Simulation summary

Calculations on BaSr2La4O9 [R3] with DFT-HSE06 yield an excess enthalpy over a mechanical mixture of R3 Ba3La4O9 and R3 Sr3La4O9 of -0.909 meV per atom.